{"compound": "tetragonal In2NAs", "space_group": "P-4m2", "method": "GGA-PBEsol", "volume [Å3/atom]": 21.1}
{"compound": "trigonal MoNbSe2S2", "space_group": "P3m1", "system": "4 + 4 superlattice", "method": "GFN1-xTB (tight binding)", "volume [Å3/atom]": 17.7}
{"compound": "orthorhombic MgGeAsP", "space_group": "I2_12_12_1", "system": "1 + 1 superlattice", "method": "GGA-PBEsol", "volume [Å3/atom]": 23.3}
{"compound": "tetragonal AlCo2W", "space_group": "P4/mmm", "method": "EAM (force field)", "volume [Å3/atom]": 13.8}